Simulation summary

Formula & Symmetry & System & Method & Remark & Result \\
\hline
tetragonal Lu2BiO2 & I4/mmm, #139 & 8 GPa & MS-PBEl & - & N(E) within ~0.2 eV of EF 0.105 states/eV per atom \\
tetragonal K2MgGeS4 & I-42m, #121 & - & BLYP+D3 & - & lowest Γ-point phonon frequency excluding acoustic modes (imaginary reported as negative) 62.66 cm^-1 \\
Ag3InSb2 & Cmcm & - & PET-OMAD-S (machine-learned potential) & - & lowest Γ-point phonon frequency excluding acoustic modes (imaginary reported as negative) 28.11 cm^-1 \\
tetragonal WVO4 & I4_1md, #109 & uniaxially strained by +3% along [100] & TASK & - & calculated energy gap 0.00 eV \\
hexagonal FeNi5 & P-62m, #189 & - & PBEsol & - & density ρ 9.194 g/cm3; mean nearest-neighbour distance 2.453 angstrom; lattice constant a 4.267 angstrom; c-axis lattice parameter 4.001 angstrom; average of the 12 shortest interatomic distances from the Fe site 2.463 angstrom \\
tetragonal Hf2Sn & I4/mmm, #139 & -1.5% isotropic strain within the (001) plane & r2SCAN & - & ε⊥ (normal to the (001) plane) 1.316 % \\
hexagonal Ti4InSnC2 & P-6m2, #187 & - & r²SCAN+SOC & - & E_f -0.84 eV atom⁻¹ \\
rhombohedral In2Al5P5As2 & R3m, #160 & - & HSE06 & - & calculated energy gap 1.77 eV \\
rhombohedral BaAgCu2 & R-3m, #166 & - & PET-OMat-S (machine-learned potential) & without LO-TO splitting & top zone-centre optical mode 179 cm^-1 \\
BaSrZrTaO6 & P4/nmm & - & HSE06 & - & N(E) within ~0.4 eV of EF 0.173 states/eV per atom \\
tetragonal Ti4Ru2NiAl9 & P4mm, #99 & - & r2SCAN & - & N(E) within ~0.4 eV of EF 0.642 states/eV per atom; GH 72.05 GPa; modulus of elasticity (Hill average) 184.8 GPa; elastic constant C11 214.5 GPa; elastic constant C12 96.21 GPa; elastic constant C13 114.9 GPa \\
orthorhombic In4GaScN6 & Pmm2, #25 & - & vdW-DF & - & CBM effective mass 0.14 mₑ \\